## Na2Os2O7 [Imma]
HSE06 results
maximum magnitude of the atomic-sphere moment μ(Os): 0.77 μ_B

## Ga$_4$Cu$_2$Mg [#12]
r2SCAN results
calculated bandgap: 0.00 eV

## Ag$_2$ZrFr$_2$Po$_4$ [#21]
r2SCAN+rVV10 results
d$_{NN}$(Zr–Po): 2.85 Å
d$_{NN}$(Ag–Po): 2.89 Å
d$_{NN}$(Fr–Po): 4.01 Å

## Sr2Pd3AsP2 [Immm]
r2SCAN results
V/N: 19.8 A^3/atom